* adsorbed SiH3SiHSiH3 on NiSi(111) (mixed Ni/Si termination, 2.6 Si/nm² preadsorbed), slab cell with a surface area of 1.16 nm²: rev-vdW-DF2 (remark: this method missed its lab check on clean surfaces) reaction energy of formation from gaseous SiH4 and gaseous H2 -0.86 eV, adsorption energy difference from the bare surface (positive if weaker) 0.31 eV
* gas-phase ligand exchange between NbF5 and BCl3 to form NbClF4 and BCl2F: transition-state theory with Eckart tunneling on ωB97M-V//ωB97X-D3(BJ) (remark: not checked against measurements; overstated, as the saddle lies below the reactants) base-10 logarithm of the limiting high-pressure rate constant k_∞ in cm³ molecule⁻¹ s⁻¹ at 100 °C -14.1, base-10 logarithm of the limiting high-pressure rate constant k_∞ in cm³ molecule⁻¹ s⁻¹ at 200 °C -14.1, base-10 logarithm of the limiting high-pressure rate constant k_∞ in cm³ molecule⁻¹ s⁻¹ at 300 °C -14.1, base-10 logarithm of the limiting high-pressure rate constant k_∞ in cm³ molecule⁻¹ s⁻¹ at 400 °C -14.1
* amorphous In-Ga-Zn oxide (In:Ga:Zn = 2:1:2), O atom (bonded to 4 In; 2.57 Å from the defect) at interstitial H (charge -1; as H on metal; nearest metals Ga at 1.7 Å, In at 1.9 Å, In at 3.0 Å, Ga at 3.0 Å and In at 3.2 Å): r2SCAN (remark: not checked against measurements; a learned potential made the glass; usually not the lowest form at this charge; without the cell's charged background, about 0.2 eV higher per unit of positive charge; with the core hole its sign may differ) initial-state O 1s core-level shift (CLS) from the mean O binding energy in the defect-free film 0.02 eV, initial-state chemical shift of the O 1s XPS binding energy from the same atom's defect-free value -0.16 eV
* silicon (100) surface in the 2×1 reconstruction with one hydrogen atom at each end of every dimer, etch step (*O)2(*SiH)SiF + HF(g) → (*O)(*SiH)SiF2 + *OH (HF breaking the Si-O back bond; O inserted in two of its back bonds), A_cell = 1.18 nm²: HSE06-D3(BJ)//r2SCAN+rVV10 (remark: not checked against measurements) adsorption energy E_ads before reaction (negative = exothermic) -0.35 eV, ΔE (separated reactants → product) -0.42 eV
* H_i near the a-HfO2/1L-WS2 interface, 0.4 Å into the monolayer WS2 from interface 2, bonded to 1 O at charge +1, bonded to 1 Hf at charge -1: TASK (remark: one site in one model; a metastable level in HSE06; the same calculation in HSE06 missed its lab check) thermodynamic charge transition level ε(0/-1) relative to the valence band maximum of monolayer WS2 0.87 eV
* bare Co(0001), ordered monolayer of the thiol C12H23F3S (R-SH → RS* + ½ H2, R = 12,12,12-trifluorododecyl), 3.17 molecules per nm², 1 per cell: r2SCAN+rVV10 on rev-vdW-DF2 geometries (remark: not checked against measurements; uncertain by about 0.2 μB) coating-induced spin moment change of the ferromagnetic slab 0.2 μB per molecule
* gaseous AlHI2⁻, doublet, anion of: hydridodiiodoaluminium: ωB97X-D3(BJ) ZPVE 0.216 eV
* α-cristobalite SiO2(101) slab terminated by 4.9 single Si–OH groups per nm² of surface, etch step (*O)3Si(CH3) + HCl(g) → (*O)2SiCl(CH3) + *OH (HCl breaking the Si-O back bond), A_cell = 1.63 nm²: HSE06-D3(BJ)//r2SCAN+rVV10 with a CCSD(T) cluster correction (remark: r2SCAN+rVV10 missed its lab check on barriers) forward barrier from the adsorbed state 1.97 eV, transition-state energy relative to the separated reactants 1.51 eV, reverse activation energy 1.23 eV